Crystal; System; Method; Remark; Result
wurtzite AlN with O replacing N at the 180° domain wall on (10-10); inversion domain boundary of zigzag IDB* type, charge state +1, wall area per defect 93 Å², wall advancing as a flat plane; r²SCAN on r²SCAN+rVV10 geometries; "not checked against measurements; uncorrected for its images' field, which can attract the wall"; "domain-wall step barrier through the defect, easier direction 2.919 eV; energy barrier for the domain wall to step through the defect in the harder direction 3.133 eV; overall energy barrier for the domain wall to pass the defect, easier direction 3.248 eV; overall migration barrier of the domain wall past the defect in the harder direction 3.283 eV"
Mn in place of Ti at the 180° domain wall on (100) in tetragonal PbTiO3; with a and b clamped to SrTiO3, charge 0, defect at (0.5, 0.5, 0.5) of the non-polar parent's cell, one defect per 65 Å² of wall, wall moving held flat; r²SCAN+rVV10; not checked against measurements; "domain-wall step barrier through the defect, easier direction 0.351 eV; energy barrier for the domain wall to step through the defect in the harder direction 0.352 eV; overall energy barrier for the domain wall to pass the defect, easier direction 0.420 eV; overall migration barrier of the domain wall past the defect in the harder direction 0.421 eV; ΔE‡ for motion of the undefected domain wall, same area of wall 0.317 eV"
Ta in place of Hf paired with N in place of O at the 180° domain wall on (010) in polar orthorhombic (Pca21) HfO2; with the tetragonal pattern kept and the polar layers in register, charge 0, defect at (0, 0, 0) and (0.25, -0.25, 0.25) of the non-polar parent's cell, 3-fold O site, one defect per 53 Å² of wall, wall moving with oxygen staying in its cation tetrahedron; r²SCAN+rVV10; not checked against measurements; "domain-wall step barrier through the defect, easier direction 0.044 eV; energy barrier for the domain wall to step through the defect in the harder direction 0.278 eV; overall energy barrier for the domain wall to pass the defect, easier direction 0.370 eV; overall migration barrier of the domain wall past the defect in the harder direction 0.856 eV; ΔE‡ for motion of the undefected domain wall, same area of wall 0.264 eV"
vacancy of O at the 180° domain wall on (11-20) in R3c LiNbO3; Y wall, q = +2, defect at rhombohedral fractional coordinates (0.25, 0.625, 0.875) of the non-polar parent, wall area per defect 82 Å²; PBEsol on r²SCAN+rVV10 geometries; "not checked against measurements; uncorrected for its images' field, which can attract the wall"; "domain-wall step barrier through the defect, easier direction 0.196 eV; energy barrier for the domain wall to step through the defect in the harder direction 0.206 eV; overall energy barrier for the domain wall to pass the defect, easier direction 0.233 eV; overall migration barrier of the domain wall past the defect in the harder direction 0.255 eV"
O vacancy at the 180° domain wall on (010) in polar orthorhombic (Pca2₁) ZrO2; same tetragonal distortion in both domains, no polar-layer offset, q = 0, defect at nonpolar parent coordinates (0.25, 0.75, 0.25), 3-coordinate O site, 54 Å² of DW per defect, DW motion without O leaving its cation tetrahedron; LDA on r²SCAN+rVV10 geometries; not checked against measurements; "domain-wall step barrier through the defect, easier direction 0.031 eV; energy barrier for the domain wall to step through the defect in the harder direction 0.084 eV; overall energy barrier for the domain wall to pass the defect, easier direction 0.259 eV; overall migration barrier of the domain wall past the defect in the harder direction 0.262 eV; ΔE‡ for motion of the undefected domain wall, same area of wall 0.174 eV"
N in place of O at the 180° domain wall on (010) in polar orthorhombic (Pca21) HfO2; with the tetragonal pattern kept and the polar layers in register, charge -1, defect at (0.25, 0.25, 0.25) of the non-polar parent's cell, 4-fold O site, one defect per 53 Å² of wall, wall moving with oxygen staying in its cation tetrahedron; PBEsol on r²SCAN+rVV10 geometries; "not checked against measurements; uncorrected for its images' field, which can attract the wall"; "domain-wall step barrier through the defect, easier direction 0.208 eV; energy barrier for the domain wall to step through the defect in the harder direction 0.427 eV; overall energy barrier for the domain wall to pass the defect, easier direction 0.438 eV; overall migration barrier of the domain wall past the defect in the harder direction 0.443 eV"
Zr substituting for Hf at the 180° domain wall on (010) in ferroelectric orthorhombic (Pca2_1) Hf0.5Zr0.5O2; with the tetragonal pattern reversed and the polar layers in register, which is locally Pbca, cations ordered in planes that alternate along c, at +1% biaxial strain across the polar axis, charge 0, defect at (0, 0, 0) of the non-polar parent's cell, one defect per 53 Å² of wall, wall moving with oxygen crossing the cation plane; PBEsol on r²SCAN+rVV10 geometries; not checked against measurements; "domain-wall step barrier through the defect, easier direction 0.760 eV; energy barrier for the domain wall to step through the defect in the harder direction 0.765 eV; overall energy barrier for the domain wall to pass the defect, easier direction 0.766 eV; overall migration barrier of the domain wall past the defect in the harder direction 0.768 eV; ΔE‡ for motion of the undefected domain wall, same area of wall 0.762 eV"
wurtzite AlN with Mn replacing Al at the 180° domain wall on (10-10); inversion domain boundary of zigzag IDB* type, charge state -1, wall area per defect 93 Å², wall advancing as a flat plane; r²SCAN on r²SCAN+rVV10 geometries; "not checked against measurements; uncorrected for its images' field, which can attract the wall"; "domain-wall step barrier through the defect, easier direction 3.058 eV; energy barrier for the domain wall to step through the defect in the harder direction 3.287 eV; overall energy barrier for the domain wall to pass the defect, easier direction 3.279 eV; overall migration barrier of the domain wall past the defect in the harder direction 3.290 eV"
Al in place of Ti at the 180° domain wall on (100) in tetragonal PbTiO3; with a and b clamped to SrTiO3, charge -1, defect at (0.5, 0.5, 0.5) of the non-polar parent's cell, one defect per 65 Å² of wall, wall moving held flat; r²SCAN+rVV10; "not checked against measurements; uncorrected for its images' field, which can attract the wall"; "domain-wall step barrier through the defect, easier direction 0.218 eV; energy barrier for the domain wall to step through the defect in the harder direction 0.218 eV; overall energy barrier for the domain wall to pass the defect, easier direction 0.438 eV; overall migration barrier of the domain wall past the defect in the harder direction 0.439 eV"
wurtzite AlN with Hf replacing Al at the 180° domain wall on (10-10); IDB* (zigzag), biaxial (0001) strain of +2%, defect charge state +1, areal density on the wall 1/(93 Å²), wall motion with no bowing or kinks allowed; r²SCAN on r²SCAN+rVV10 geometries; "not checked against measurements; uncorrected for its images' field, which can attract the wall"; "domain-wall step barrier through the defect, easier direction 2.291 eV; energy barrier for the domain wall to step through the defect in the harder direction 2.323 eV; overall energy barrier for the domain wall to pass the defect, easier direction 2.603 eV; overall migration barrier of the domain wall past the defect in the harder direction 2.650 eV"
wurtzite AlN with Y replacing Al at the 180° domain wall on (21-30); charge state 0, one defect per 82 Å² of an IDB* kinked every 2½ cells, wall step displacing the kinks, +2% biaxial strain perpendicular to the polarization; r²SCAN on r²SCAN+rVV10 geometries; not checked against measurements; "domain-wall step barrier through the defect, easier direction 0.645 eV; energy barrier for the domain wall to step through the defect in the harder direction 0.668 eV; overall energy barrier for the domain wall to pass the defect, easier direction 0.995 eV; overall migration barrier of the domain wall past the defect in the harder direction 1.055 eV; ΔE‡ for motion of the undefected domain wall, same area of wall 0.843 eV"
B in place of Al at the 180° domain wall on (10-10) in wurtzite AlN; the zigzag inversion boundary IDB*, charge 0, one defect per 93 Å² of wall, wall moving held flat; r²SCAN on r²SCAN+rVV10 geometries; not checked against measurements; "domain-wall step barrier through the defect, easier direction 2.842 eV; energy barrier for the domain wall to step through the defect in the harder direction 2.916 eV; overall energy barrier for the domain wall to pass the defect, easier direction 3.274 eV; overall migration barrier of the domain wall past the defect in the harder direction 3.274 eV; ΔE‡ for motion of the undefected domain wall, same area of wall 3.110 eV"
Ti in place of Zn at the 180° domain wall on (21-30) in wurtzite ZnO; an IDB* with a kink every 2½ cells, whose step moves those kinks, charge +2, one defect per 89 Å² of wall; LDA on r²SCAN+rVV10 geometries; "not checked against measurements; uncorrected for its images' field, which can attract the wall"; "domain-wall step barrier through the defect, easier direction 0.159 eV; energy barrier for the domain wall to step through the defect in the harder direction 0.165 eV; overall energy barrier for the domain wall to pass the defect, easier direction 0.670 eV; overall migration barrier of the domain wall past the defect in the harder direction 0.671 eV"
Y_Hf–V_O pair at the 180° (010) DW in polar o-phase HfO2 (Pca2_1); Pbca-type wall reversing the tetragonal pattern but keeping polar-layer registry, q = +1 complex involving a 3-coordinate O site, at (0, 0, 0) and (0.25, -0.25, -0.25) in the paraelectric parent cell, one per 53 Å² of wall, switching path with O going through the cation plane; HSE06 on r²SCAN+rVV10 geometries; "not checked against measurements; the defect partly reverses its neighbours; the defect changes its form as the wall passes; a layer can be half reversed, so the wall's places are only nominal; a lower path may be missing; uncorrected for its images' field, which can attract the wall"; "domain-wall step barrier through the defect, easier direction 1.220 eV; energy barrier for the domain wall to step through the defect in the harder direction 1.377 eV; overall energy barrier for the domain wall to pass the defect, easier direction 1.414 eV; overall migration barrier of the domain wall past the defect in the harder direction 1.513 eV"
wurtzite AlN with Be replacing Al at the 180° domain wall on (10-10); inversion domain boundary of zigzag IDB* type, charge state -1, wall area per defect 185 Å², wall advancing as a flat plane; PBEsol on r²SCAN+rVV10 geometries; "not checked against measurements; uncorrected for its images' field, which can attract the wall"; "domain-wall step barrier through the defect, easier direction 5.060 eV; energy barrier for the domain wall to step through the defect in the harder direction 5.235 eV; overall energy barrier for the domain wall to pass the defect, easier direction 5.739 eV; overall migration barrier of the domain wall past the defect in the harder direction 5.739 eV"
N in place of O at the 180° domain wall on (11-20) in R3c LiNbO3; the Y wall, charge -1, defect at (0.25, 0.625, 0.875) of the non-polar parent's rhombohedral cell, one defect per 82 Å² of wall; r²SCAN+rVV10; "not checked against measurements; uncorrected for its images' field, which can attract the wall"; "domain-wall step barrier through the defect, easier direction 0.099 eV; energy barrier for the domain wall to step through the defect in the harder direction 0.221 eV; overall energy barrier for the domain wall to pass the defect, easier direction 0.399 eV; overall migration barrier of the domain wall past the defect in the harder direction 0.431 eV"
Al in place of Hf at the 180° domain wall on (010) in polar orthorhombic (Pca21) HfO2; with the tetragonal pattern reversed and the polar layers in register, which is locally Pbca, charge -1, defect at (0, 0, 0) of the non-polar parent's cell, one defect per 53 Å² of wall, wall moving with oxygen crossing the cation plane; r²SCAN+rVV10; "not checked against measurements; uncorrected for its images' field, which can attract the wall"; "domain-wall step barrier through the defect, easier direction 0.683 eV; energy barrier for the domain wall to step through the defect in the harder direction 0.919 eV; overall energy barrier for the domain wall to pass the defect, easier direction 1.072 eV; overall migration barrier of the domain wall past the defect in the harder direction 1.076 eV"
La in place of Hf paired with a vacancy of O at the 180° domain wall on (010) in polar orthorhombic (Pca21) HfO2; with the tetragonal pattern reversed and the polar layers in register, which is locally Pbca, charge +1, defect at (0, 0, 0) and (0.25, -0.25, -0.25) of the non-polar parent's cell, 3-fold O site, one defect per 53 Å² of wall, wall moving with oxygen crossing the cation plane; HSE06 on r²SCAN+rVV10 geometries; "not checked against measurements; the defect partly reverses its neighbours; the defect changes its form as the wall passes; a layer can be half reversed, so the wall's places are only nominal; the defect's form is only metastable; a lower path may be missing; a lower form on the path isn't counted; a well on the path isn't counted; uncorrected for its images' field, which can attract the wall"; "domain-wall step barrier through the defect, easier direction 1.177 eV; energy barrier for the domain wall to step through the defect in the harder direction 1.336 eV"
wurtzite GaN with Fe replacing Ga at the 180° domain wall on (10-10); inversion domain boundary of zigzag IDB* type, charge state 0, wall area per defect 99 Å², wall advancing as a flat plane; PBEsol on r²SCAN+rVV10 geometries; not checked against measurements; "domain-wall step barrier through the defect, easier direction 3.063 eV; energy barrier for the domain wall to step through the defect in the harder direction 3.128 eV; overall energy barrier for the domain wall to pass the defect, easier direction 3.381 eV; overall migration barrier of the domain wall past the defect in the harder direction 3.382 eV; ΔE‡ for motion of the undefected domain wall, same area of wall 3.305 eV"
Al in place of Ga at the 180° domain wall on (10-10) in wurtzite GaN; the zigzag inversion boundary IDB*, charge 0, one defect per 99 Å² of wall, wall moving held flat; LDA on r²SCAN+rVV10 geometries; not checked against measurements; "domain-wall step barrier through the defect, easier direction 3.504 eV; energy barrier for the domain wall to step through the defect in the harder direction 3.520 eV; overall energy barrier for the domain wall to pass the defect, easier direction 3.511 eV; overall migration barrier of the domain wall past the defect in the harder direction 3.520 eV; ΔE‡ for motion of the undefected domain wall, same area of wall 3.459 eV"
Ce substituting for Hf at the 180° domain wall on (010) in ferroelectric orthorhombic (Pca2_1) Hf0.5Zr0.5O2; cations ordered in alternating (001) layers, Pbca-type wall reversing the tetragonal pattern but keeping polar-layer registry, q = 0 defect on the (0, 0, 0) site of the paraelectric parent cell, one per 53 Å² of wall, switching path with O going through the cation plane; LDA on r²SCAN+rVV10 geometries; not checked against measurements; "domain-wall step barrier through the defect, easier direction 0.808 eV; energy barrier for the domain wall to step through the defect in the harder direction 0.862 eV; overall energy barrier for the domain wall to pass the defect, easier direction 0.851 eV; overall migration barrier of the domain wall past the defect in the harder direction 0.863 eV; ΔE‡ for motion of the undefected domain wall, same area of wall 0.766 eV"
W in place of Nb at the 180° domain wall on (11-20) in R3c LiNbO3; the Y wall, charge +1, defect at (0.5, 0.5, 0.5) of the non-polar parent's rhombohedral cell, one defect per 82 Å² of wall; r²SCAN on r²SCAN+rVV10 geometries; "not checked against measurements; uncorrected for its images' field, which can attract the wall"; "domain-wall step barrier through the defect, easier direction 0.212 eV; energy barrier for the domain wall to step through the defect in the harder direction 0.212 eV; overall energy barrier for the domain wall to pass the defect, easier direction 0.293 eV; overall migration barrier of the domain wall past the defect in the harder direction 0.294 eV"
Ce substituting for Hf at the 180° domain wall on (100) in ferroelectric orthorhombic (Pca2_1) HfO2; same tetragonal distortion in both domains, no polar-layer offset, q = 0, defect at nonpolar parent coordinates (0, 0, 0), 51 Å² of DW per defect, DW motion without O leaving its cation tetrahedron; LDA on r²SCAN+rVV10 geometries; "not checked against measurements; the fixed cell favours places midway through a step; depends on the cell's width"; "domain-wall step barrier through the defect, easier direction 0.084 eV; energy barrier for the domain wall to step through the defect in the harder direction 0.087 eV; overall energy barrier for the domain wall to pass the defect, easier direction 0.422 eV; overall migration barrier of the domain wall past the defect in the harder direction 0.425 eV"
F substituting for O at a (11-20)-oriented 180° domain wall in R3c LiNbO3; Y wall, q = +1, defect at rhombohedral fractional coordinates (0.625, 0.875, 0.25) of the non-polar parent, wall area per defect 82 Å²; r²SCAN+rVV10; "not checked against measurements; uncorrected for its images' field, which can attract the wall"; "domain-wall step barrier through the defect, easier direction 0.115 eV; energy barrier for the domain wall to step through the defect in the harder direction 0.262 eV; overall energy barrier for the domain wall to pass the defect, easier direction 0.430 eV; overall migration barrier of the domain wall past the defect in the harder direction 0.449 eV"